Simulation summary

| Compound | Space group | Case | Theory | Remark | Result |
|---|---|---|---|---|---|
| Mg4La2IrRh | Amm2 | (010) surface, 8.3 Å film | r2SCAN+SOC | - | density of states within about 0.2 eV of the Fermi level 0.689 states/eV per atom |
| Heusler MgPd2Sb | - | (1 1 0) surface, 9.1 Å thick film | DFT-HSE06 | doubtful: it includes the strain energy of another functional's geometry | surface energy 0.77 J/m² |
| trigonal SrAu2AgZn2 | P-3m1, #164 | (10-10) surface, 15.4 Å thick film | optB88-vdW | - | density of states within about 0.2 eV of the Fermi level 0.367 states/eV per atom |
| tetragonal MgCdZn6S8 | P-42m, #111 | neutral vacant zinc site (Va_Zn) (site 3 of 3), 32-atom cell, μ_i = μ_i(pure element) | DFT-r2SCAN | - | formation energy 4.63 eV |
| tetragonal BeGeSb2 | I-42d, #122 | (1 1 0) surface, 10.3 Å thick film | MS-B86bl | doubtful: it includes the strain energy of another functional's geometry | surface energy 0.69 J/m² |
| monoclinic Cr3Pd7 | C2/m, #12 | - | PET-OMat-S (machine-learned potential) | not the ground state | shear modulus (Hill average) 63.60 GPa; Young's modulus (Hill average) 165.2 GPa; Poisson's ratio (Hill average) 0.299; longitudinal speed of sound in a polycrystal 4.700 km/s; transverse speed of sound in a polycrystal 2.518 km/s; elastic Debye temperature 340.1 K |
| monoclinic V2Al3 | C2/m, #12 | neutral aluminum antisite on the vanadium site (Al_V), 30-site supercell | DFT-r2SCAN | - | mean outward shift of the defect site's first shell of neighbours 0.040 Å; largest shift of a host atom 0.184 Å |
| monoclinic Cd3Zn3S4Se2 | C2, #5 | (1 0 0) surface, 12.1 Å thick film | DFT-HSE06 | - | calculated band gap 2.70 eV |
| hexagonal Ni6CuGe | P-6m2, #187 | - | DFT-PBEsol | - | density of states within about 0.4 eV of the Fermi level 1.269 states/eV per atom; spin polarisation near the Fermi level -28.16 %; largest spin moment on one atom 0.293 μB |
| tetragonal SiSn | I-4, #82 | lead atom occupying a silicon lattice site (Pb_Si) (next to 4 Si), substitution level 1/15 | PET-OMat-S+D3(BJ) (machine-learned potential) | - | substitution energy 0.93 eV |
| tetragonal BaNb4O6 | P4/mmm, #123 | strontium atom occupying a barium lattice site (Sr_Ba), substitution level 1/4 | DFT (LDA) | - | density of states within about 0.4 eV of the Fermi level 0.283 states/eV per atom |
| KLaFe2O6 | P4/mmm | - | MS0 | - | density of states within about 0.4 eV of the Fermi level 0.225 states/eV per atom; spin polarisation near the Fermi level -19.03 %; largest spin moment on one atom 3.316 μB |